{"formula": "MgFe2NiC", "sg": "P4/mmm", "xc": "r²SCAN", "Fe 3d PDOS at EF (states/eV/Fe atom)": 0.58, "Ni 3d PDOS at EF (states/eV/Ni atom)": 0.43, "C 2p PDOS at EF (states/eV/C atom)": 0.13}
{"formula": "Ag2Au8Pd", "sg": "C2/m, #12", "xc": "r²SCAN", "Pd 4d PDOS at EF (states/eV/Pd atom)": 0.36, "Ag 4d PDOS at EF (states/eV/Ag atom)": 0.047, "Au 5d PDOS at EF (states/eV/Au atom)": 0.083}
{"formula": "Au6RhZr2", "sg": "C2/m, #12", "xc": "r²SCAN", "Zr 4d PDOS at EF (states/eV/Zr atom)": 0.68, "Rh 4d PDOS at EF (states/eV/Rh atom)": 0.34, "Au 5d PDOS at EF (states/eV/Au atom)": 0.077}
{"formula": "GeHf4P7", "sg": "Pm, #6", "xc": "r²SCAN", "Hf 5d PDOS at EF (states/eV/Hf atom)": 0.15, "Ge 4s PDOS at EF (states/eV/Ge atom)": 0.035, "Ge 4p PDOS at EF (states/eV/Ge atom)": 0.071, "P 3p PDOS at EF (states/eV/P atom)": 0.12}
{"formula": "MgNb5Rh6", "sg": "P2/m, #10", "xc": "r²SCAN", "Nb 4d PDOS at EF (states/eV/Nb atom)": 0.91, "Rh 4d PDOS at EF (states/eV/Rh atom)": 0.41}
{"formula": "AgCuLa3", "sg": "Cmcm, #63", "xc": "r²SCAN", "La 5d PDOS at EF (states/eV/La atom)": 1.05, "La 4f PDOS at EF (states/eV/La atom)": 0.11, "Cu 3d PDOS at EF (states/eV/Cu atom)": 0.11, "Ag 4d PDOS at EF (states/eV/Ag atom)": 0.071}
{"formula": "AmO6TaYb2", "sg": "P21/c, #14", "xc": "r²SCAN", "Yb 5d PDOS at EF (states/eV/Yb atom)": 0.032, "Yb 4f PDOS at EF (states/eV/Yb atom)": 2.94, "Am 6d PDOS at EF (states/eV/Am atom)": 0.042, "Am 5f PDOS at EF (states/eV/Am atom)": 2.18, "Ta 5d PDOS at EF (states/eV/Ta atom)": 0.086, "O 2p PDOS at EF (states/eV/O atom)": 0.043}
{"formula": "CuNi5Ti4", "sg": "P4/mmm, #123", "xc": "r²SCAN", "Ti 3d PDOS at EF (states/eV/Ti atom)": 1.10, "Ni 3d PDOS at EF (states/eV/Ni atom)": 0.45, "Cu 3d PDOS at EF (states/eV/Cu atom)": 0.054}
{"formula": "BaIr2Al9", "sg": "P6/mmm", "xc": "r²SCAN", "Ba 5d PDOS at EF (states/eV/Ba atom)": 0.17, "Ir 5d PDOS at EF (states/eV/Ir atom)": 0.091, "Al 3p PDOS at EF (states/eV/Al atom)": 0.10}
{"formula": "Ga3Ge4PdSr2", "sg": "P-4m2, #115", "xc": "r²SCAN", "Sr 4d PDOS at EF (states/eV/Sr atom)": 0.20, "Pd 4d PDOS at EF (states/eV/Pd atom)": 0.23, "Ga 4s PDOS at EF (states/eV/Ga atom)": 0.065, "Ga 4p PDOS at EF (states/eV/Ga atom)": 0.16, "Ge 4s PDOS at EF (states/eV/Ge atom)": 0.052, "Ge 4p PDOS at EF (states/eV/Ge atom)": 0.31}
{"formula": "IrSnV6", "sg": "Pm-3, #200", "xc": "r²SCAN", "V 3d PDOS at EF (states/eV/V atom)": 0.97, "Ir 5d PDOS at EF (states/eV/Ir atom)": 0.37, "Sn 5s PDOS at EF (states/eV/Sn atom)": 0.027, "Sn 5p PDOS at EF (states/eV/Sn atom)": 0.11}
{"formula": "BaSbSn", "sg": "P-6m2, #187", "xc": "r2SCAN+rVV10", "Ba 5d PDOS at EF (states/eV/Ba atom)": 0.35, "Sn 5s PDOS at EF (states/eV/Sn atom)": 0.078, "Sn 5p PDOS at EF (states/eV/Sn atom)": 0.50, "Sb 5s PDOS at EF (states/eV/Sb atom)": 0.050, "Sb 5p PDOS at EF (states/eV/Sb atom)": 0.31}
{"formula": "InNb2Ni2", "sg": "P4/mbm, #127", "xc": "r²SCAN", "Nb 4d PDOS at EF (states/eV/Nb atom)": 1.01, "Ni 3d PDOS at EF (states/eV/Ni atom)": 0.52, "In 5s PDOS at EF (states/eV/In atom)": 0.026, "In 5p PDOS at EF (states/eV/In atom)": 0.082}
{"formula": "Au2IrSc", "sg": "P4/mmm, #123", "xc": "r²SCAN", "Sc 3d PDOS at EF (states/eV/Sc atom)": 0.081, "Ir 5d PDOS at EF (states/eV/Ir atom)": 0.084, "Au 5d PDOS at EF (states/eV/Au atom)": 0.062}
{"formula": "Au5Ga3Sr2", "sg": "Ibam, #72", "xc": "r²SCAN", "Sr 4d PDOS at EF (states/eV/Sr atom)": 0.40, "Au 5d PDOS at EF (states/eV/Au atom)": 0.084, "Ga 4s PDOS at EF (states/eV/Ga atom)": 0.067, "Ga 4p PDOS at EF (states/eV/Ga atom)": 0.57}
{"formula": "B2Ru5WZr2", "sg": "P4/mbm, #127", "xc": "r²SCAN", "Zr 4d PDOS at EF (states/eV/Zr atom)": 0.37, "W 5d PDOS at EF (states/eV/W atom)": 0.31, "Ru 4d PDOS at EF (states/eV/Ru atom)": 0.16, "B 2p PDOS at EF (states/eV/B atom)": 0.039}